Computed values

rearranged form of amorphous Al2O3 with OH, then modified (added HCl: 3.6 per nm²), recoil ejection of AlCl(OH2) from the surface, kick along the outward normal to the group AlCl(OH2) as a whole, which has 3 Al-O bonds to the surface and whose Al lies 1.47 Å below the highest atom, 1.11 nm² cell at 0 K / r2SCAN molecular dynamics (remark: not checked against measurements; a learned potential made the glass; it's so stretched that it may come apart) / outward E_kin of AlCl(OH)2(ClH) after escape (estimate for 11.46 eV recoil) 1.25 eV